Calculated properties

Crystal & System & Method & Remark & Result \\
\hline
amorphous SiO$_{2}$ with 4.1 OH per 100 Å² of surface & Mo(CO)6 adsorbed on a full inhibitor layer of HCOOH (bound by HCOOH + OH* → CHO2* + H2O; 4.1 per nm²), slab cell with a surface area of 1.45 nm² & transition-state theory on r2SCAN+rVV10 & not checked against measurements; one patch of a glass that a learned potential made; the slab has a lower form; with estimated vibrations & Arrhenius E$_{a}$ for molecular desorption at 250 °C 0.44 eV; log10(ν$_{des}$ / s⁻¹) for desorption of the intact molecule at 250 °C 16.4; 150 °C rate constant for desorption as the intact molecule, as log10(k/s⁻¹) 11.2; 250 °C rate constant for desorption as the intact molecule, as log10(k/s⁻¹) 12.2; 350 °C rate constant for desorption as the intact molecule, as log10(k/s⁻¹) 12.9 \\
solid Ga(C8H20N3)H2 (C8H20N3 has SMILES CN(C)CC[N-]CCN(C)C) & molecular crystal, space group Pbcn, 4 formula units per primitive cell & rev-vdW-DF2 & - & average Ga–N bond length 2.177 Å; shortest intermolecular H···H distance 2.12 Å; nearest C–H distance between neighboring molecules 2.86 Å; shortest intermolecular C···C distance 3.51 Å \\
dissociation of adsorbed Nb(CH$_{3}$)$_{2}$ into adsorbed Nb(CH$_{3}$) and CH$_{3}$ on the Si-terminated NbSi$_{2}$(10-12) surface & - & harmonic transition-state theory on r2SCAN+rVV10//rev-vdW-DF2 & the same calculation in rev-vdW-DF2 missed its lab check on barriers & log10 of the reverse rate constant in s⁻¹ at 300 °C, per site at unit coverages 6.3 \\
amorphous form of In$_{2}$O$_{3}$ & In atom (bonded to 5 O; 3.92 Å from the defect) at interstitial H (charge +1; as a hydroxyl; nearest metals In at 2.5 Å, In at 2.6 Å, In at 2.9 Å, In at 3.1 Å and In at 3.3 Å) & r²SCAN & not checked against measurements; a learned potential made the glass; the structure isn't a minimum in HSE06; without the cell's charged background, about 0.2 eV higher per unit of positive charge; with the core hole its sign may differ & initial-state ΔBE(In 1s) vs. the In mean in the defect-free film -0.27 eV; initial-state contribution to the In 1s binding energy shift, referenced to the same atom with no defect present 0.04 eV \\